Computed values

interstitial H in amorphous In-Si-O with an In/Si atomic ratio of 14/1, simulation cell of 152 atoms, sample ID 1 / DD-PBE0 + transition-state theory with r²SCAN prefactors (remark: a learned potential made the glass; the activation energy is too high, to judge by measurements on In-Ga-Zn oxides) / base-10 logarithm of the defect diffusivity in cm²/s at 100 °C in the +1 charge state: -18.4 / base-10 logarithm of the defect diffusivity in cm²/s at 200 °C in the +1 charge state: -14.8 / base-10 logarithm of the defect diffusivity in cm²/s at 300 °C in the +1 charge state: -12.5 / base-10 logarithm of the defect diffusivity in cm²/s at 400 °C in the +1 charge state: -10.9